Computed values

Crystal, Symmetry, Case, Functional, Remark, Result
bixbyite In2O3, Ia-3, "Mo-for-In substitution, Wyckoff position 24d, coordinated by 6 O at an average distance of 2.19 Å", DD-RSH-CAM, a lower state may be missing; a further charge may be stable, highest stable charge q 3 e; lowest stable charge state 0.00 e
HfZrO4, P21, "Au-for-Zr substitution, ordered alloy", r2SCAN with HSE06 band edges, -, highest stable charge q 1 e; lowest stable charge state -3 e
alpha-Si3N4, P31c, Mn at an interstitial site, r2SCAN with HSE06 band edges, a lower state may be missing; a further charge may be stable, highest stable charge q 2 e; lowest stable charge state -4 e
cubic ZnSe, -, Ag-for-Zn substitution, hybrid DFT (HSE06), a further charge may be stable, highest stable charge q 0.00 e; lowest stable charge state -1 e
cubic SrTiO3, Pm-3m, Hf-for-Sr substitution, r2SCAN with HSE06 band edges, a further charge may be stable, highest stable charge q 2 e; lowest stable charge state 0.00 e
wurtzite CdS, P63mc, C-for-Cd substitution, DD-RSH-CAM, a further charge may be stable, highest stable charge q 2 e; lowest stable charge state 0.00 e
ScAl7N8, Cm, "Y-for-Sc substitution, ordered alloy", hybrid DFT (HSE06), -, highest stable charge q 1 e; lowest stable charge state 0.00 e
α-AlF3, -, H at an interstitial site, DD-RSH-CAM, this method missed its lab check, highest stable charge q 1 e; lowest stable charge state -1 e
rhombohedral InSe, -, Cl at an interstitial site, r2SCAN+rVV10 with HSE06 band edges, a lower state may be missing, highest stable charge q 1 e; lowest stable charge state -1 e
diamond cubic Si, Fd-3m, substitutional Li, r2SCAN with HSE06 band edges, -, highest stable charge q 1 e; lowest stable charge state -1 e
GaAl7N8, Cm, "Cd-for-Ga substitution, ordered alloy", r2SCAN with HSE06 band edges, a further charge may be stable; this method missed its lab check, highest stable charge q 0.00 e; lowest stable charge state -1 e
α-GeTe, R3m, Zr-for-Ge substitution, r2SCAN+rVV10 with HSE06 band edges, a further charge may be stable; this method missed its lab check, highest stable charge q 2 e; lowest stable charge state 0.00 e
cristobalite-like GeSe2, I-42d, Si-for-Se substitution, DD-RSH-CAM, a further charge may be stable, highest stable charge q 2 e; lowest stable charge state -2 e
2H-MoS2, -, Fe at an interstitial site, hybrid DFT (HSE06), a lower state may be missing; this method missed its lab check, highest stable charge q 2 e; lowest stable charge state 0.00 e
tetragonal rutile SnO2, -, Ta at an interstitial site, hybrid DFT (HSE06), a lower state may be missing; a further charge may be stable; this method missed its lab check, highest stable charge q 5 e; lowest stable charge state 0.00 e
h-BN, P63/mmc, Mn on B's site, r2SCAN+rVV10 with HSE06 band edges, a further charge may be stable; this method missed its lab check, highest stable charge q 1 e